{"compound": "pyrite-type PtSb2", "system": "(001) face, slab thickness = 6.5 Å", "method": "r²SCAN", "computed direct band gap [eV]": 0.389, "expt.": "bulk PtSb2 (Pa-3): smallest direct gap 0.4 eV"}